First-principles data

| formula | space group | method | static d for like polarisations in the best direction [pm/V] | powder's static d [pm/V] |
|---|---|---|---|---|
| α-PbF2 | Pnma | the static χ⁽²⁾, static, by perturbation theory | 0.00 | 0.00 |